Simulation summary

## GaSiSe [R-3m, #166]
hybrid DFT (HSE06) results
calculated minimum direct energy gap: 1.93 eV

## LiAlTe2 [P3m1, #156]
hybrid DFT (HSE06) results
calculated minimum direct energy gap: 1.24 eV

## CsRbIn2F6 [I-4]
hybrid DFT (HSE06) results
calculated minimum direct energy gap: 4.43 eV

## LuBiBr6 [R3]
DFT (PBE) results
calculated minimum direct energy gap: 3.71 eV

## ErAgTe2 [P3m1]
hybrid DFT (HSE06) results
remark: 4f levels left out
calculated minimum direct energy gap: 2.53 eV

## SiH3F [Cmc21]
hybrid DFT (HSE06) results
calculated minimum direct energy gap: 7.39 eV

## LuCu2ScS4 [Pm, #6]
hybrid DFT (HSE06) results
calculated minimum direct energy gap: 2.24 eV

## NaSc2O4H [P-3m1, #164]
hybrid DFT (HSE06) results
calculated minimum direct energy gap: 6.35 eV

## LiMoP2O7 [C2, #5]
DFT (r2SCAN) results
calculated minimum direct energy gap: 2.80 eV

## Rb2K2PtH4 [I4/mmm]
hybrid DFT (HSE06) results
calculated minimum direct energy gap: 2.05 eV

## Na4CdP2 [R-3m]
hybrid DFT (HSE06) results
calculated minimum direct energy gap: 1.58 eV

## CsAuSe [I4/mmm, #139]
hybrid DFT (HSE06) results
calculated minimum direct energy gap: 2.33 eV
density: 5.13 g/cm^3
ΔE vs. competing phases: 22 meV atom⁻¹

## NaCuS [P6_3/mmc, #194]
hybrid DFT (HSE06) results
calculated minimum direct energy gap: 1.48 eV
density: 3.64 g/cm^3
ΔE vs. competing phases: 10 meV atom⁻¹

## RbH2SI [Pmma, #51]
hybrid DFT (HSE06) results
calculated minimum direct energy gap: 4.83 eV

## CsCr3O8 [P-3m1, #164]
hybrid DFT (HSE06) results
calculated minimum direct energy gap: 3.38 eV
density: 3.31 g/cm^3

## NaLiCoF4 [Cmcm]
DFT (PBE) results
calculated minimum direct energy gap: 0.70 eV

## ordered CaTe0.2Se0.8 [I4/mmm, #139]
hybrid DFT (HSE06) results
calculated minimum direct energy gap: 2.62 eV

## NbFe4Al5 [P4/nmm, #129]
DFT (r2SCAN) results
calculated minimum direct energy gap: 0.78 eV

## CsBH4S4 [Cc, #9]
hybrid DFT (HSE06) results
calculated minimum direct energy gap: 5.17 eV

## Rb2Ba2O3 [C2/m, #12]
hybrid DFT (HSE06) results
calculated minimum direct energy gap: 2.52 eV

## BaFeF5 [P21]
DFT (r2SCAN) results
calculated minimum direct energy gap: 2.67 eV

## KTl2CrF6 [Fm-3m]
hybrid DFT (HSE06) results
calculated minimum direct energy gap: 4.61 eV

## Cs3As2Br3F6 [P321]
hybrid DFT (HSE06) results
calculated minimum direct energy gap: 4.16 eV

## Al2Si4O9F4 [C2]
DFT (r2SCAN) results
calculated minimum direct energy gap: 6.65 eV